Calculated properties

## Ca₂TmNbO₆ (112) in Imm2
DFT-r2SCAN results
remark: perhaps lowered by a distortion
surface energy: 0.98 J/m2

## Rb₃NaRu₂O₈ (011̄2) in P3̄m1
DFT-r2SCAN results
surface energy: 0.31 J/m2

## NaAsTe₂ (001) in C2
r²SCAN+rVV10 results
surface energy: 0.28 J/m2

## Y₅SiTe₄ (110) in I4/m
r²SCAN+rVV10 results
surface energy: 0.76 J/m2

## body-centered cubic vanadium metal (100)
DFT-r2SCAN results
surface energy: 2.60 J/m2
lab value: V (bcc, Im-3m): mean surface energy 2.5 J/m²

## Zr₄C₂O (201) in C2/m
DFT-r2SCAN results
surface energy: 1.82 J/m2

## Ga₂TeS₂ (111) in Cc
r²SCAN+rVV10 results
surface energy: 0.54 J/m2

## Nb₂O₂(Se₂O₅)(SeO₃)₂ (010) in Pc
DFT-r2SCAN results
surface energy: 0.57 J/m2

## NaPd₂AuSi₂ (101) in Imma
DFT-r2SCAN results
surface energy: 0.95 J/m2

## La3Cu4As4O2 in I4/mmm, (107) surface
DFT-r2SCAN results
surface energy: 0.70 J/m2

## Zn₂Ge₃O₈ (100) in P4₃32
DFT-r2SCAN results
surface energy: 1.16 J/m2

## Zr₄InC₂ (001) in Cmcm
DFT-r2SCAN results
surface energy: 1.69 J/m2